DFT results

Task: estimate the r²SCAN result for Ce₄TiO₄S₄ in C2/m, #12.
Answer: average volume per atom 19.8 Å³/atom

Q: What does r²SCAN give for Ti₂TaSn in Cmcm, #63?
A: The mean imaginary dielectric constant ε₂ due to interband transitions at wavelengths of 800 to 2500 nm is 38.